Computed values

optB88-vdW//rev-vdW-DF2 gives N(CH3)2 ligand dissociation on Al/Ni-terminated NiAl(110) (Al(N(CH3)2)F* → AlF* + N(CH3)2*) (remark: the same calculation in rev-vdW-DF2 missed its lab check) an activation barrier from the adsorbed reactant of 1.10 eV. RPBE//rev-vdW-DF2 gives the reaction CCCHCHCC* → CHCHCC* + C2* on Mo(111) an activation barrier from the adsorbed reactant of 1.34 eV. optB88-vdW//rev-vdW-DF2 gives the reaction CHCO* → CH* + CO* on Rh(111) (remark: the same calculation in rev-vdW-DF2 missed its lab check) an activation barrier from the adsorbed reactant of 0.32 eV. rev-vdW-DF2 gives cleavage of hydrogen from surface-bound CH3CH, with CH2CH and H both staying adsorbed, on TaSi2(10-12) terminated by silicon (remark: this method missed its lab check) an activation barrier from the adsorbed reactant of 0.65 eV.